First-principles data

According to LAK, P substituting for Si (PSi) (next to 1 Ge and 3 Si) in ordered Ge0.4Si0.6 (space group Cm, No. 8) (1/18 substitution) (remark: doubtful: it includes the strain energy of another functional's geometry) has an energy of substitution of 0.8 eV.